When Ge2N2O [No. 36] (+3% strain applied along the [010] axis) is calculated with PBEsol, the energy difference ΔE with respect to the unstrained lattice is 5.428 meV per atom and the uniaxial stress (tension positive) is 4.257 GPa.
We ran r²SCAN on rock-salt NbC [Fm-3m] (+2% biaxial strain in the (110) plane) (remark: doubtful) and found that its energy difference ΔE with respect to the unstrained lattice is 16.84 meV per atom.
We ran MACE-MPA-0 (machine-learned potential) on NaTl3Br4 [Cmmm] (+1% uniaxial strain along [010]) and found that its energy difference ΔE with respect to the unstrained lattice is 0.359 meV per atom and its uniaxial stress (tension positive) is 0.311 GPa.
We ran r²SCAN on Be2SSe [No. 122] (-0.8% strain applied along the [100] axis) and found that its energy difference ΔE with respect to the unstrained lattice is 0.384 meV per atom and its uniaxial stress (tension positive) is -0.915 GPa.